Calculated properties

PBE+D3 gives the rhombohedral LaAlO3 (11-20) surface (8.0 Å film) (remark: doubtful: it includes the strain energy of another functional's geometry) a surface formation energy of 1.79 J/m².